| Compound | Space group | System | Method | Result |
|---|---|---|---|---|
| Lu2Te3 | Fddd | interstitial H | the study of a defect (r2SCAN+rVV10, against HSE06's band edges) | defect formation energy for a midgap Fermi level, minimized over the allowed atomic chemical potentials 1.68 eV |
| O5SSn | C2/c | interstitial H atom | the study of a defect (r2SCAN, against HSE06's band edges, with one trapped carrier's self-interaction removed) | defect formation energy for a midgap Fermi level, minimized over the allowed atomic chemical potentials -0.16 eV |
| KLaTe2 | R-3m | interstitial H atom | the study of a defect (r2SCAN+rVV10, against HSE06's band edges) | defect formation energy for a midgap Fermi level, minimized over the allowed atomic chemical potentials 1.72 eV |
| CsS3 | P-1 | interstitial H atom | the study of a defect (r2SCAN+rVV10, against HSE06's band edges) | defect formation energy for a midgap Fermi level, minimized over the allowed atomic chemical potentials 1.18 eV |
| Se2TlY | R-3m | interstitial H atom | the study of a defect (r2SCAN+rVV10, against HSE06's band edges) | defect formation energy for a midgap Fermi level, minimized over the allowed atomic chemical potentials 1.43 eV |
| InCl3 (indium(III) chloride) | C2/m | interstitial H atom | the study of a defect (r2SCAN+rVV10, against HSE06's band edges) | defect formation energy for a midgap Fermi level, minimized over the allowed atomic chemical potentials 1.14 eV |
| AlGaS3 | Cc | interstitial H atom | the study of a defect (r2SCAN, against HSE06's band edges) | defect formation energy for a midgap Fermi level, minimized over the allowed atomic chemical potentials 1.30 eV |
| Li2MgO2 | P-3m1 | O monovacancy | the study of a defect (r2SCAN, against HSE06's band edges) | defect formation energy for a midgap Fermi level, minimized over the allowed atomic chemical potentials 1.00 eV |
| CdKLaTe3 | R3m | interstitial H atom | the study of a defect (r2SCAN+rVV10, against HSE06's band edges) | defect formation energy for a midgap Fermi level, minimized over the allowed atomic chemical potentials 1.44 eV; E_f(H_i⁺, E_F = E_VBM) 0.77 eV |
| O3SbTl | P-31c | Ge substitutional on Sb | the study of a defect (r2SCAN+rVV10, against HSE06's band edges) | defect formation energy for a midgap Fermi level, minimized over the allowed atomic chemical potentials -0.06 eV |
| Cu3LuS3 | R-3 | interstitial H atom | the study of a defect (r2SCAN, against HSE06's band edges) | defect formation energy for a midgap Fermi level, minimized over the allowed atomic chemical potentials 2.19 eV |
| antifluorite K2Se | Fm-3m | K vacancy | the study of a defect (r2SCAN+rVV10, against HSE06's band edges, with one trapped carrier's self-interaction removed) | defect formation energy for a midgap Fermi level, minimized over the allowed atomic chemical potentials 0.78 eV |
| B5CNa | P4mm | interstitial H atom | the study of a defect (r2SCAN, against HSE06's band edges) | defect formation energy for a midgap Fermi level, minimized over the allowed atomic chemical potentials 2.43 eV |
| AcMgI5 | P2/m | Te on I's site | the study of a defect (r2SCAN+rVV10, against HSE06's band edges, with one trapped carrier's self-interaction removed) | defect formation energy for a midgap Fermi level, minimized over the allowed atomic chemical potentials -0.26 eV |
| SrS2 (strontium disulfide) | C2/c | interstitial H atom | the study of a defect (r2SCAN, against HSE06's band edges) | defect formation energy for a midgap Fermi level, minimized over the allowed atomic chemical potentials 1.76 eV |
| Cu2InNbSe4 | Ama2 | interstitial H | the study of a defect (r2SCAN, against HSE06's band edges) | defect formation energy for a midgap Fermi level, minimized over the allowed atomic chemical potentials 1.43 eV |
| Cu2I4Zn | I-4 | interstitial H atom | the study of a defect (r2SCAN, against HSE06's band edges) | defect formation energy for a midgap Fermi level, minimized over the allowed atomic chemical potentials 1.69 eV |
| GaH2Rb | Cmcm | H interstitial | the study of a defect (r2SCAN, against HSE06's band edges) | defect formation energy for a midgap Fermi level, minimized over the allowed atomic chemical potentials 1.47 eV |
| ZnHfS3 | Pnma | P on S's site | the study of a defect (r2SCAN, against HSE06's band edges) | defect formation energy for a midgap Fermi level, minimized over the allowed atomic chemical potentials 1.15 eV |
| Na2Ge4O9 | C2 | interstitial H | the study of a defect (r2SCAN, against HSE06's band edges) | defect formation energy for a midgap Fermi level, minimized over the allowed atomic chemical potentials -0.07 eV |
| AsISr2 | R-3m | interstitial H atom | the study of a defect (r2SCAN+rVV10, against HSE06's band edges) | defect formation energy for a midgap Fermi level, minimized over the allowed atomic chemical potentials 1.16 eV; E_f(H_i⁺, E_F = E_VBM) 0.11 eV |
| wurtzite copper(I) iodide | P63mc | Te substitutional on I | the study of a defect (r2SCAN+rVV10, against HSE06's band edges) | defect formation energy for a midgap Fermi level, minimized over the allowed atomic chemical potentials -0.06 eV |
| Ba5W2O11 | C2/m | interstitial H | the study of a defect (r2SCAN+rVV10, against HSE06's band edges) | defect formation energy for a midgap Fermi level, minimized over the allowed atomic chemical potentials 0.15 eV |
| AlLi3MgTe4 | Pnma | Sb substitutional on Te | the study of a defect (r2SCAN, against HSE06's band edges, with one trapped carrier's self-interaction removed) | defect formation energy for a midgap Fermi level, minimized over the allowed atomic chemical potentials 0.88 eV |
| Ag3Cl6Rh | R3 | interstitial H atom | the study of a defect (r2SCAN, against HSE06's band edges) | defect formation energy for a midgap Fermi level, minimized over the allowed atomic chemical potentials 1.29 eV |
| NaSr4N2I3 | R-3m | Te on I's site | the study of a defect (r2SCAN+rVV10, against HSE06's band edges, with one trapped carrier's self-interaction removed) | defect formation energy for a midgap Fermi level, minimized over the allowed atomic chemical potentials 0.96 eV; peak position of the acceptor luminescence band 1.99 eV; defect capture barrier E_b (classical) 2.83 eV |
| As2K2Pd | Cmcm | interstitial H atom | the study of a defect (r2SCAN+rVV10, against HSE06's band edges) | defect formation energy for a midgap Fermi level, minimized over the allowed atomic chemical potentials 1.38 eV |
| tetragonal Cl5CsPb2 | - | Tl substitutional on Pb | the study of a defect (r2SCAN+rVV10, against HSE06's band edges) | defect formation energy for a midgap Fermi level, minimized over the allowed atomic chemical potentials -0.27 eV |
| Li2Po (lithium polonide) | Fm-3m | interstitial H atom | the study of a defect (r2SCAN, against HSE06's band edges) | defect formation energy for a midgap Fermi level, minimized over the allowed atomic chemical potentials 2.14 eV; E_f(H_i⁺, E_F = E_VBM) 1.08 eV |
| TlCdCl3 (thallium cadmium chloride) | Cmcm | Na substitutional on Cd | the study of a defect (r2SCAN+rVV10, against HSE06's band edges, with one trapped carrier's self-interaction removed) | defect formation energy for a midgap Fermi level, minimized over the allowed atomic chemical potentials -0.38 eV |
| CaNaSb | F-43m | interstitial H atom | the study of a defect (r2SCAN+rVV10, against HSE06's band edges) | defect formation energy for a midgap Fermi level, minimized over the allowed atomic chemical potentials 1.58 eV |
| kyawthuite (bismuth antimonate) | - | Ge substitutional on Sb | the study of a defect (r2SCAN, against HSE06's band edges) | defect formation energy for a midgap Fermi level, minimized over the allowed atomic chemical potentials 1.19 eV |